DFT results

crystal & system & theory & remark & result \\
\hline
V_S–2H complex near the a-SiO$_{2}$/monolayer MoS$_{2}$ interface & 1L-MoS$_{2}$ side of interface 1, defect-interface separation 1.5 Å & HSE06+D3(BJ) & one site in one model; this method missed its lab check & A$_{iso}$(95Mo) of the atom with the highest spin population, q = +1 52.7 MHz \\
near-interface hydrogen interstitial in a-HfO$_{2}$/ML-MoS$_{2}$ & at a depth of 0.4 Å inside the single-layer MoS$_{2}$ measured from interface 2, with 1 O bond(s) in the +1 charge state and 1 Hf bond(s) in the -1 charge state & HSE06+D3(BJ) & one site in one model; this method missed its lab check & A$_{iso}$(95Mo) of the atom with the highest spin population, q = 0 42.9 MHz \\